* Ca2Au (space group Cmce): PET-MAD-S 1.6 (machine-learned potential) (remark: doubtful: it relaxed to a cell whose proportions differ from the given one's by over 8%) atomic volume 33.1 Å³ per atom
* rhombohedral Hf₂InN (space group No. 160): PET-OMAD-S (machine-learned potential) (remark: without LO-TO splitting) top zone-centre optical mode 502 cm-1